Gd3Co2Ge4(20-1) surface (C2/m, No. 12) was studied in DFT (r2SCAN), where its surface energy equals 1.2 J/m².
Within DFT (r2SCAN), Ti8AlC4(100) surface (I4/m, No. 87) is found to have a surface energy of 2.2 J/m².
Ba2GaSbS5(010) surface (Pnma, No. 62) was studied in r²SCAN+rVV10, where its surface energy equals 0.5 J/m².
Hf2CoIn(111) surface (Fm-3m, No. 225) was studied in DFT (r2SCAN), where its surface energy equals 1.6 J/m².
Within r²SCAN+rVV10, Au2I3Cl(011) surface (P-1, No. 2) is found to have a surface energy of 0.1 J/m².
Within DFT (r2SCAN), the (11-2) surface of Ba2Mg3H10 (C2/m) is found to have a surface energy of 0.5 J/m².
La3CuSnSe7(10-10) surface (P6_3, No. 173) was studied in DFT (r2SCAN), where its surface energy equals 0.5 J/m².
Within r²SCAN+rVV10, the (40-1) surface of TeBr (C2/m) is found to have a surface energy of 0.2 J/m².